First-principles data

At the r²SCAN+rVV10 level, a 2D form of rhombohedral boron nitride (4 layers thick) (remark: doubtful) shows an electron affinity of 1.48 eV. When BN (cubic, F-43m) is measured, the electron affinity is -0.3 eV.